Computed values

| Crystal | Theory | Remark | Result |
|---|---|---|---|
| hexagonal Ru(0001)/rhombohedral RbHoS2(0001) stack | r²SCAN+rVV10 with HSE06 band edges | this method failed a lab check: a barrier's change between two metals on one substrate; 4f levels left out | n-SBH 2.89 eV; p-SBH 0.267 eV |
| body-centered cubic Mo(110)/cubic AlAs(110) | r²SCAN+rVV10 | - | shortest interatomic distance across the interface 2.52 angstrom; interface dipole Δ 0.0902 eV |